{"compound": "gaseous SbH2(NHtBu)", "system": "name: (tert-butylamido)dihydridoantimony", "method": "ωB97M-V//ωB97X-D3(BJ)", "remark": "the ion is at best metastable", "Sb 5p character of the excess-electron orbital in the relaxed anion [%]": 59, "N 2p character of the excess-electron orbital in the relaxed anion [%]": 20, "H 1s character of the excess-electron orbital in the relaxed anion [%]": 10, "proportion of the additional electron's orbital in the relaxed negative ion not described by the free atoms' occupied shells [%]": 5, "r_rms (added-electron orbital, anion at its optimized geometry) [Å]": 2.3}